TM run on NiIrY2 [#11] finished: density of states within about 0.2 eV of the Fermi energy = 0.617 states/eV per atom
MS-PBEl run on CuScCa2O6 [#225] finished: density of states within about 0.4 eV of the Fermi energy = 0.360 states/eV per atom
evGW0@r2SCAN run on WSTe [#160], nanosheet, number of layers: 2 finished: calculated bandgap energy = 1.18 eV
r2SCAN run on FeYGe2 [#166], (11-20) face, film 6.0 angstroms in thickness (remark: not the ground state; doubtful) finished: surface energy γ = 1.14 J/m2
PBEsol run on TcNa4O5 [#79], V(O)× center (5-fold site), 30-atom simulation cell finished: density of states within about 0.4 eV of the Fermi energy = 0.545 states/eV per atom
r2SCAN run on NaBH3 [#2], (110) face, film 11.2 angstroms in thickness finished: electron affinity = 0.45 eV
PBEsol run on D022 Pd3Nb [#139], Re(Nb) center, 1 out of 9 finished: density of states within about 0.4 eV of the Fermi energy = 0.544 states/eV per atom
r2SCAN run on Hg5Be2Te7 [#8], V(Hg)× center (site 4 of 5), 42-atom simulation cell (remark: doubtful: the moment doesn't fit the electron count, so bands are partly filled on this k-mesh) finished: total spin moment per cell = 0.664 Bohr magnetons, maximum spin magnetic moment on a single atom = 0.058 Bohr magnetons
HSE06 run on AgPt3Ca2Ge4 [#115], Pt(Ge)× center (site 1 of 3), 30-atom simulation cell finished: density of states within about 0.4 eV of the Fermi energy = 0.385 states/eV per atom
HSE06 run on chalcopyrite cadmium germanium diarsenide, Au(Ge) center, 1 out of 8 finished: calculated ε(lowest unoccupied) − ε(highest occupied) = 0.000 eV
r2SCAN+rVV10 run on Hf3TaRu4 [P4/mmm], Sc substituting for Hf (site 2 of 2), 1 in 12 (remark: doubtful: it includes the strain energy of another functional's geometry) finished: substitution energy = -0.34 eV
r2SCAN run on Fe7GaN2 [Fm-3m], neutral Fe vacancy (12-fold site), 40-atom cell finished: density of states within about 0.4 eV of the Fermi energy = 0.671 states/eV per atom, spin polarization near EF = -66.06 %, maximum spin magnetic moment on a single atom = 3.131 Bohr magnetons
r2SCAN run on GaCu2Hf2 [#127] finished: density of states within about 0.4 eV of the Fermi energy = 0.540 states/eV per atom
HSE06 run on Pb3S2Te [#15], (010) face, film 13.0 angstroms in thickness finished: ionisation energy = 5.02 eV
PBEsol run on Al10Ni4LuGd [#12] finished: formation energy per atom = -0.56 eV/atom
HSE06 run on GaAl3In2N6 [#6] finished: theoretical density = 5.331 g cm⁻³, average nearest-neighbour interatomic distance = 1.930 angstrom, lattice parameter a = 4.542 angstrom, unit cell dimension b = 3.231 angstrom, lattice constant c = 9.855 angstrom, conventional unit cell angle β = 90.03 deg